Within r2SCAN meta-GGA, BaPt2Sb2 (P4/nmm, #129) is found to have a volume of 24.3 Å³/atom.
LaIrPtP2 (P4/nmm, #129) was studied in r2SCAN meta-GGA, where its states at the Fermi level equals 0.36 per eV per atom.
Zn3Cr4(PO4)6 (P-1, #2) was studied in r2SCAN+U, where its mean Bader charge (Zn) equals 1.45 e, its mean Bader charge (Cr) equals 1.99 e, its mean Bader charge (P) equals 3.89 e and its mean Bader charge (O) equals -1.49 e.
Hf3Se4 (C2/m, #12) was studied in r2SCAN meta-GGA, where its plasma frequency equals 2.38 eV, its rms Fermi velocity equals 3.26 ×10⁵ m/s, its resistivity times mean free path equals 30.5 ×10⁻¹⁶ Ω m², its lowest plasma frequency equals 1.45 eV, its highest plasma frequency equals 2.85 eV and its resistivity times mean free path along best axis equals 23.0 ×10⁻¹⁶ Ω m².
Within r2SCAN meta-GGA, Ca5Pt2In (I4/mcm, #140) is found to have a volume of 27.7 Å³/atom.
Sr4N2F5 (Immm) was studied in r2SCAN meta-GGA, where its shear modulus equals 30.2 GPa, its Young's modulus equals 78.2 GPa, its Poisson ratio equals 0.29, its density equals 4.12 g/cm³, its hydrostatic bulk modulus equals 63.1 GPa and its universal anisotropy index equals 0.45.
Within r2SCAN meta-GGA, Ca2AuZn2As3 (P63/mmc, #194) is found to have an electrons per atom (filled shells, Au 5d) of 9.5, a band centre from the Fermi level (filled shells, Au 5d) of -5.73 eV, an electrons per atom (filled shells, Zn 3d) of 10, a band centre from the Fermi level (filled shells, Zn 3d) of -8.16 eV, an electrons per atom (filled shells, As 4s) of 1.8 and a band centre from the Fermi level (filled shells, As 4s) of -11.82 eV.
CaNiGe (P21/c) was studied in r2SCAN meta-GGA, where its mean Bader basin volume (Ca) equals 14.2 Å³, its mean Bader basin volume (Ni) equals 18.6 Å³ and its mean Bader basin volume (Ge) equals 24.9 Å³.